{"compound": "Hf4VIr3", "space_group": "I4/mmm, no. 139", "method": "r²SCAN", "G-modulus [GPa]": 65.6, "Young's modulus [GPa]": 177, "lateral contraction ratio ν": 0.35, "ρ_calc [g cm⁻³]": 16.1, "bulk modulus under hydrostatic loading [GPa]": 190, "universal anisotropy factor AU": 0.36}